{"formula": "HF attack on SiH₃-OH in water with cleavage of the Si-O bond", "case": "3 further explicit waters, etchant at 1 mol/L, associative path", "xc": "r2SCAN-D4/SMD//B3LYP-D4", "remark": "this method missed its lab check", "ΔG(separated reactants → adduct Int2) at 25 °C [kJ mol⁻¹]": 9.2, "relative Gibbs energy of the post-reaction complex (25 °C, separated reactants as zero) [kJ mol⁻¹]": 13.6}
{"formula": "amorphous In-Ga-Zn oxide (In:Ga:Zn = 1:1:2)", "case": "Zn atom (neighbours O at 1.89, 1.96, 2.00 and 2.11 Å; nearest metal Zn at 3.19 Å; 2.59 Å from the defect) at interstitial H (charge +1; as a hydroxyl; nearest metals Zn at 2.4 Å, Zn at 2.6 Å, Ga at 2.6 Å, In at 2.8 Å and Ga at 2.8 Å)", "xc": "LAK ΔSCF on r2SCAN geometries", "remark": "not checked against measurements; a learned potential made the glass; without the cell's charged background, about 0.2 eV higher per unit of positive charge", "core-electron binding energy shift ΔCEBE of Zn 2p from the Zn mean in the defect-free film [eV]": 0.06}
{"formula": "C on O's site with added H near the interface of amorphous Al2O3 on amorphous In3GaZn2O8", "case": "2.3 Å into the amorphous In3GaZn2O8 from interface 1", "xc": "HISS", "remark": "one site in one model; one charge is only metastable; the passivant doesn't stay bonded at the defect; includes a wider rearrangement of the stack; an unsure charge correction; its depth differs with its charge; the same calculation in HSE06 missed its lab check", "ε(+5/+4) − E_VBM, a-In₃GaZn₂O₈ [eV]": 5.04}
{"formula": "monoclinic zirconia", "case": "C_{O}-Nb_{Zr} complex, charge -2, spin 1/2, on the O site with 4 Zr at a mean 2.21 Å, about C1 symmetry, nucleus: Nb with 1 C at 2.02 Å and 6 O at 2.10 to 2.33 Å, part of the defect and with the most spin", "xc": "PBEsol on HSE06 geometries", "Voronoi atomic spin population ρ [electrons]": 0.540}
{"formula": "Ta4 cluster adsorbed on monolayer MoTe₂", "case": "lowest form found, unreacted with the surface", "xc": "GGA-PBEsol", "remark": "the same calculation in r2SCAN+rVV10 missed its lab check", "energy per atom relative to the bulk metal [eV]": 3.31, "energy released per atom on forming the adsorbed cluster from free gas-phase atoms (positive if exothermic) [eV]": 5.63, "splitting energy into 2-atom + 2-atom adsorbed clusters [eV]": 5.28}
{"formula": "isolated Mn adatom on Au(111) under 1.5% biaxial compressive strain", "xc": "r2SCAN+rVV10", "energy change when the adatom swaps with a surface atom [eV]": -0.527}
{"formula": "O vacancy near the interface of amorphous Al₂O₃ on monolayer MoS₂", "case": "3.8 Å into the amorphous Al2O3 from interface 2, at a site bonded to 3 Al", "xc": "TASK", "remark": "one site in one model; one charge is only metastable; a nearby site is lower; a lower state of another sort isn't counted; not converged with the cell's size; a lower structure may be missing; the same calculation in HSE06 missed its lab check", "CTL (+2/+1) referenced to the VBM of single-layer MoS₂ [eV]": 1.93}
{"formula": "amorphous As2Se3", "case": "one CO2 molecule, at one cell's bottleneck, centred 1.46 Å from the nearest atom of the undisturbed glass, closest contact C to Se 2.87 Å, at the transition state", "xc": "r2SCAN+rVV10", "remark": "a learned potential made the glass; a lower path may be missing; the top is approximate, as no saddle converged", "net Bader charge on the molecule [e]": -0.11, "longest molecular bond length [Å]": 1.171, "maximum host-atom displacement [Å]": 1.46, "glass strain energy [eV]": 0.95}